Calculated properties

Crystal & Space group & Method & E$_{form}$ [eV/atom] \\
\hline
orthorhombic GaLaMo & Pmmn & DFT (r2SCAN) & -0.43 \\
Sc2SiTe5 & P-1 & r2SCAN+rVV10 & -0.93 \\